Within r2SCAN, Hf-doped MgZnO<sub>2</sub> (Pmc2₁) with 3.12% of the Mg sites replaced by Hf (6.6×10²⁰ cm⁻³) (ordered alloy, periodic array of neutral dopants, at the undoped r2SCAN lattice) (remark: not checked against measurements) is found to have a change in Fermi level penetration into the conduction band caused by the spin–orbit interaction (undoped host, rigid-band model, matched electron concentration) of 0.000 eV.
Within r2SCAN, BAs (F-43m) with a substitutional cadmium concentration of 2.3×10²¹ cm⁻³ (6.25% of the boron sublattice) (periodic array of neutral dopants, at the undoped r2SCAN lattice) (remark: not checked against measurements) is found to have a Δ(E<sub>V</sub> − E<sub>F</sub>) due to SOC for the undoped host with rigid bands at the same hole concentration p of 0.065 eV.